Calculated properties

At the PBEsol ΔSCF on r2SCAN+rVV10 geometries level, a surface Al atom (bonded to 3 O, and to O of the adsorbate; 0.3 Å above the adsorbate-free surface's top heavy atom) beside intact adsorbed CO2 on Al2O3(0001) (α phase, clean surface) (0.73 nm⁻² coverage) (remark: its calibration, in a metal, may not carry over) shows an Al 2p3/2 core ionization energy (relative to the vacuum level of the surface with no adsorbate, calibrated using one experimental peak) of 78.97 eV.